Simulation summary

Calculations on As on Si's site next to Zn on Si's site in diamond cubic Si (Fd-3m) (charge +1, spin 1, about C3v symmetry, nucleus: Si with 3 Si at 2.33 to 2.35 Å and 1 Zn at 2.44 Å, 2.44 Å from the atom with the most spin, mean of 3 alike) with r2SCAN on HSE06 geometries (remark: the ground state is unsure; probably depends on the cell's size; the isotropic part lacks core polarization) yield an isotropic ²⁹Si hyperfine coupling a of -27.2 MHz and an axial ²⁹Si hyperfine coupling b (A∥ = a + 2b) of -10.5 MHz.
Calculations on N on C's site next to a vacancy of C in 4H-SiC (P63mc) (4H polytype, charge 0, spin 1/2, on the hexagonal site of C and the quasi-cubic site of C, about Cs symmetry, nucleus: Si with 4 C at 1.87 to 1.90 Å, 3.06 Å from the atom with the most spin, mean of 2 alike) with PBEsol on HSE06 geometries (remark: rough, as it's sensitive to the k-mesh; the isotropic part lacks core polarization) yield an isotropic ²⁹Si hyperfine coupling a of -6.21 MHz and an axial ²⁹Si hyperfine coupling b (A∥ = a + 2b) of -2.49 MHz.
With r2SCAN on HSE06 geometries, we obtain for the H interstitial in quartz (silica) (P3$_2$21) (charge 0, spin 1/2, about C2 symmetry, nucleus: Si with 4 O at 1.61 Å, 2.81 Å from the atom with the most spin, mean of 2 alike) (remark: this charge is never the stable one; the isotropic part lacks core polarization) an isotropic ²⁹Si hyperfine coupling a of 1.50 MHz and an axial ²⁹Si hyperfine coupling b (A∥ = a + 2b) of -0.69 MHz.
With DFT-HSE06, we obtain for a pair made of C incorporated on the Si sublattice and the H interstitial in beta-silicon nitride (charge 0, spin 1/2, about Cs symmetry, nucleus: Si with 4 N at 1.72 to 1.80 Å, 2.93 Å from the atom with the most spin, mean of 2 alike) (remark: this charge is never the stable one; the isotropic part lacks core polarization) an isotropic ²⁹Si hyperfine coupling a of -36.5 MHz and an axial ²⁹Si hyperfine coupling b (A∥ = a + 2b) of -2.82 MHz.